Formula & Space group & System & Method & Remark & Mean biaxial stress (tension positive) [GPa] \\
\hline
sillimanite (Al2SiO5) & - & under biaxial strain of +3% in the (100) plane & DFT-PBEsol & - & 8.591 \\
cadmium antimonide (CdSb) & Pbca, #61 & under biaxial strain of -3% in the (010) plane & r2SCAN+rVV10 & - & -2.493 \\
ordered Sn0.25Ge0.75Te & Cm, #8 & +2.4% biaxial (001) strain at constant perpendicular cell length & DFT-PBEsol & - & 2.022 \\
CuInGeSe4 & I-4 & +1% biaxial strain in the (001) plane & DFT-PBEsol & doubtful & 0.478 \\